Simulation summary

formula & system & method & remark & Si···H separation of the attacked centre and the leaving atom [Å] & distance from the molecule-derived N to the attacked Si site [Å] & N–H distance (N from the molecule, H the transferred atom) [Å] & H–H distance between the leaving and transferred atoms [Å] \\
\hline
silicon-rich hydrogenated amorphous silicon nitride (SiN:H) with 13% H (modelled as Si52N56H16) & reaction Si-H + NH3 → Si-NH2 + H2 of one molecule with one Si-H bond, at one 1.48 Å bond picked for a low transition state, with the attacked Si bonded to 1 H and 3 N, and the leaving H to 1 Si, with the molecule beside it, before it reacts & r2SCAN+rVV10 & the glass is a bond-switching model; other bonds change too & 1.48 & 3.15 & 1.02 & 1.79 \\